First-principles data

unsupported 6-cation-layer (001) slab cleaved from ferroelectric o-Hf0.5Zr0.5O2 (Pca21), polar axis c, Hf and Zr in alternate planes, with 3 H2O taken up on each face per 26 Å² cell, faces named by its polarization as cut by r2SCAN on r2SCAN+rVV10 geometries (remark: not checked against measurements; the film left that phase as it relaxed, and what it became depends on the search; some molecules are loosely bound and turn easily; sensitive to the arrangement of H) => E_vac at the face with positive polarisation charge referenced to E_vac at the face with negative polarisation charge 0.86 eV
amorphous In-Ga-Zn oxide (In:Ga:Zn = 2:1:3), Zn atom (bonded to 4 O; 3.22 Å from the defect) at an O vacancy holding one H (charge -1; as H on metal; the missing O was bonded to 1 In, 1 Ga and 1 Zn; nearest metals Zn at 1.7 Å, Ga at 1.7 Å, In at 2.3 Å, In at 2.8 Å and Zn at 3.2 Å) by LAK on r2SCAN geometries (remark: such values missed their lab check; a learned potential made the glass; it may ionize in a larger cell; metals trap two of the electrons, and in HSE06 such forms are almost never as stable as charge +1) => ⁶⁷Zn NQCC (C_Q) -10.0 MHz
surface step AlH(dmap)* → AlH* + dmap* on the Ni(111) surface, dmap: 1-dimethylamino-2-propoxide by harmonic transition-state theory on optB88-vdW//rev-vdW-DF2 (remark: the same calculation in rev-vdW-DF2 missed its lab check on barriers; DFT didn't follow the whole path) => log10 k_fwd (s⁻¹) at 200 °C 9.1, log10 k_fwd (s⁻¹) at 300 °C 9.8, log10 k_fwd (s⁻¹) at 400 °C 10.3, log10 of the reverse rate coefficient in s⁻¹ per surface site at 300 °C, for unit coverages of the reacting species 7.3
cubic Y2O3 in Ia-3, Si on Y's site next to a vacancy of O, charge +2, C1 symmetry, local vibrational mode: the 2nd highest of 4 by r2SCAN (remark: its lab check passed, but had no case like this) => harmonic vibrational frequency shift on substituting ³⁰Si for the defect's ²⁸Si -11.4 cm-1